Relaxed structures from a DFT study of Si on Bi's site in BiSbTe3 (P2/m)

They can include metastable forms and reference structures, such as a clean host or a free molecule. Learned potentials proposed many of the starting structures, and made any amorphous part.

A periodic cell (Bi9Sb10SiTe30, net moment 1 μB), relaxed in HSE06 with forces of up to 0.11 eV/Å left:
50
Lattice="-7.5259 8.6777 0.0044 5.0161 4.3389 10.3884 2.5098 8.6777 -10.3928" pbc="T T T"
Sb 1.308 10.816 -8.447
Bi -2.464 13.079 -8.386
Te -3.64 15.452 -6.848
Te 0.109 8.671 -6.749
Te 0.132 12.987 -6.745
Te -1.209 6.507 -3.723
Te 2.436 8.684 -3.658
Te -1.206 10.846 -3.715
Te -5.103 13.048 -3.669
Te -1.206 15.136 -3.677
Te 2.466 12.995 -3.647
Sb -6.318 10.83 -2.052
Sb 1.238 6.498 -1.999
Bi -2.5 8.668 -2.022
Sb 1.251 10.825 -1.997
Bi 5.097 12.993 -1.952
Sb 1.245 15.141 -2.003
Bi -2.48 17.319 -2.001
Bi -2.55 12.937 -1.937
Te -0.014 4.349 -0.019
Te 3.756 6.496 0.016
Te -3.813 6.569 0.009
Te -7.409 8.682 0.033
Te -0.001 8.676 0.005
Te 3.774 10.851 0.024
Te -0.002 12.996 0.014
Te 3.774 15.182 0.029
Te 0.025 17.342 0.003
Te -3.816 10.766 0.053
Sb -1.31 6.51 1.946
Sb -1.326 10.854 1.946
Bi 2.507 4.324 2.005
Si -5.047 8.716 2.048
Sb 6.322 10.914 1.951
Bi 2.474 13.021 2.047
Sb -1.228 15.223 2.012
Bi 2.476 8.688 2.058
Te -2.746 8.661 3.472
Te 1.358 1.931 3.563
Te 1.155 6.493 3.709
Te 5.147 8.702 3.658
Te 1.155 10.83 3.729
Te -2.431 13.002 3.652
Te 1.211 15.231 3.731
Te 3.79 6.517 6.675
Te -0.122 8.661 6.718
Te -3.704 10.832 6.691
Te -0.093 13.018 6.697
Bi 2.48 8.716 8.415
Sb -1.26 10.817 8.381

A periodic cell (Bi9Sb10SiTe30, charge -1), relaxed in HSE06:
50
Lattice="-7.5259 8.6777 0.0044 5.0161 4.3389 10.3884 2.5098 8.6777 -10.3928" pbc="T T T"
Sb 1.327 10.821 -8.432
Bi -2.48 13.093 -8.385
Te -3.682 15.407 -6.813
Te 0.118 8.671 -6.748
Te 0.117 13.004 -6.748
Te -1.209 6.499 -3.716
Te 2.426 8.675 -3.663
Te -1.209 10.844 -3.714
Te -5.12 13.022 -3.651
Te -1.207 15.147 -3.694
Te 2.455 13.005 -3.643
Sb 1.232 6.487 -1.996
Bi -2.5 8.669 -2.025
Sb -6.328 10.836 -2.011
Sb 1.26 10.831 -1.988
Sb 1.238 15.138 -2.006
Bi -2.484 17.314 -2.02
Bi -2.55 12.931 -1.928
Bi 5.104 13.007 -1.945
Te -0.003 4.337 -0.015
Te 3.76 6.504 0
Te -3.803 6.552 -0.004
Te -7.443 8.669 0.029
Te -0.001 8.675 0.001
Te -3.79 10.798 0.026
Te 3.761 10.84 0.011
Te 0.01 13.006 -0.009
Te 3.768 15.182 0.012
Te 0.015 17.354 -0.004
Bi 2.492 4.31 2.011
Sb -1.315 6.543 1.974
Si -5.038 8.703 2.023
Bi 2.489 8.69 2.046
Sb -1.333 10.827 1.951
Sb 6.353 10.91 1.954
Bi 2.489 13.017 2.028
Sb -1.231 15.212 1.989
Te -2.665 8.675 3.523
Te 1.334 1.969 3.593
Te 5.142 8.679 3.643
Te -2.426 12.998 3.641
Te 1.167 6.494 3.707
Te 1.176 10.838 3.713
Te 1.208 15.22 3.707
Te 3.791 6.512 6.687
Te -0.103 8.682 6.719
Te -3.711 10.837 6.676
Te -0.095 13.024 6.714
Bi 2.458 8.721 8.443
Sb -1.272 10.822 8.378

A periodic cell (Bi9Sb10SiTe30, charge +1), relaxed in DD-RSH-CAM:
50
Lattice="-7.5259 8.6777 0.0044 5.0161 4.3389 10.3884 2.5098 8.6777 -10.3928" pbc="T T T"
Sb 1.267 10.77 -8.482
Bi -2.409 13.055 -8.459
Te -3.504 15.659 -7.095
Te 0.094 8.632 -6.772
Te 0.154 12.904 -6.783
Te 3.848 10.765 -6.601
Te -1.219 10.81 -3.786
Te -1.219 6.499 -3.735
Te 2.421 8.652 -3.689
Te -5.1 13.05 -3.738
Te 2.39 12.967 -3.699
Te -1.289 15.049 -3.685
Sb -6.329 10.758 -2.217
Sb 1.202 10.81 -2.062
Sb 1.251 6.495 -1.987
Bi -2.474 8.621 -2.034
Bi -2.536 12.947 -2.029
Bi 5.135 12.955 -2.049
Sb 1.226 15.083 -2.018
Bi -2.529 17.332 -1.993
Te -3.752 6.438 -0.095
Te 0.004 4.324 0.012
Te 0.011 8.636 0.003
Te 3.775 10.847 0.002
Te -0.032 12.93 0.028
Te -3.758 15.131 0.021
Te 3.774 15.148 0.027
Te 0.031 17.327 -0.028
Te -4.049 10.343 0.41
Sb -1.208 6.394 1.846
Sb 6.26 10.927 1.787
Sb -1.242 10.843 2.04
Sb -1.212 15.208 2.029
Bi 2.55 4.326 2.05
Bi 2.523 8.665 2.061
Bi 2.456 13.034 2.075
Si -4.724 9.071 2.57
Te 1.182 6.461 3.713
Te -2.493 8.655 3.726
Te 5.156 8.694 3.652
Te -2.381 12.988 3.703
Te 1.198 10.806 3.784
Te 1.225 15.24 3.756
Te 3.832 6.46 6.542
Te -3.718 10.769 6.62
Te -0.053 12.971 6.634
Te -0.129 8.562 6.686
Bi 2.48 8.682 8.397
Sb -1.282 10.754 8.368
Te -2.494 12.962 10.277

A periodic cell (Bi9Sb10SiTe30, net moment 1 μB), relaxed in DD-RSH-CAM:
50
Lattice="-7.5259 8.6777 0.0044 5.0161 4.3389 10.3884 2.5098 8.6777 -10.3928" pbc="T T T"
Sb 1.316 10.816 -8.437
Bi -2.466 13.083 -8.367
Te 3.866 10.612 -6.79
Te -3.644 15.441 -6.805
Te 0.112 8.671 -6.721
Te 0.135 12.986 -6.718
Te -1.214 6.509 -3.754
Te 2.434 8.686 -3.686
Te -1.211 10.851 -3.75
Te 2.467 12.997 -3.675
Te -5.104 13.052 -3.699
Te -1.209 15.138 -3.71
Sb -6.319 10.835 -2.057
Sb 1.237 6.498 -2.007
Bi -2.504 8.671 -2.036
Sb 1.251 10.829 -2.005
Bi -2.551 12.938 -1.952
Bi 5.097 12.996 -1.965
Sb 1.247 15.141 -2.012
Bi -2.481 17.32 -2.017
Te -0.012 4.348 -0.021
Te 3.757 6.498 0.016
Te -3.813 6.567 0.004
Te -7.409 8.68 0.03
Te 0 8.676 0.003
Te -3.816 10.77 0.048
Te 3.771 10.851 0.021
Te -0.001 12.998 0.011
Te 3.773 15.182 0.027
Te 0.025 17.341 0.002
Bi 2.503 4.318 2.022
Sb -1.312 6.515 1.958
Sb -1.328 10.845 1.956
Sb 6.33 10.913 1.961
Sb -1.228 15.217 2.018
Si -5.045 8.712 2.059
Bi 2.48 8.686 2.073
Bi 2.478 13.02 2.06
Te -2.731 8.659 3.508
Te 1.157 6.489 3.743
Te 5.149 8.699 3.685
Te -2.429 12.997 3.679
Te 1.158 10.827 3.76
Te 1.215 15.229 3.763
Te 3.784 6.52 6.641
Te -0.124 8.663 6.686
Te -3.707 10.834 6.657
Te -0.095 13.022 6.67
Bi 2.473 8.715 8.4
Sb -1.26 10.819 8.373

A periodic cell (Bi9Sb10SiTe30, charge -1), relaxed in DD-RSH-CAM:
50
Lattice="-7.5259 8.6777 0.0044 5.0161 4.3389 10.3884 2.5098 8.6777 -10.3928" pbc="T T T"
Sb 1.33 10.821 -8.421
Bi -2.483 13.091 -8.37
Te 3.853 10.641 -6.774
Te -3.67 15.408 -6.791
Te 0.116 8.666 -6.727
Te 0.114 13 -6.73
Te -1.222 6.497 -3.74
Te 2.427 8.679 -3.682
Te -1.219 10.847 -3.739
Te -5.114 13.028 -3.668
Te 2.466 13.007 -3.654
Te -1.223 15.141 -3.713
Sb 1.23 6.49 -2.004
Bi -2.502 8.669 -2.037
Sb -6.327 10.838 -2.015
Sb 1.257 10.831 -1.997
Bi 5.102 13.007 -1.963
Sb 1.238 15.145 -2.016
Bi -2.484 17.316 -2.035
Bi -2.55 12.934 -1.945
Te -0.01 4.338 -0.019
Te 3.762 6.505 0
Te -3.807 6.558 -0.001
Te -7.434 8.669 0.031
Te 0 8.675 0.001
Te -3.795 10.793 0.026
Te 3.763 10.839 0.011
Te 0.009 13.006 -0.01
Te 3.767 15.184 0.011
Te 0.017 17.351 -0.005
Bi 2.49 4.31 2.023
Sb -1.311 6.541 1.982
Si -5.037 8.703 2.023
Sb -1.326 10.822 1.96
Sb 6.356 10.901 1.963
Bi 2.491 13.018 2.042
Sb -1.228 15.208 1.995
Bi 2.489 8.687 2.058
Te -2.671 8.671 3.537
Te 1.179 6.493 3.736
Te 5.137 8.676 3.663
Te 1.183 10.837 3.739
Te -2.425 12.995 3.659
Te 1.22 15.22 3.734
Te -3.719 10.838 6.65
Te 3.774 6.521 6.667
Te -0.1 8.688 6.702
Te -0.092 13.028 6.696
Bi 2.455 8.72 8.422
Sb -1.275 10.827 8.375
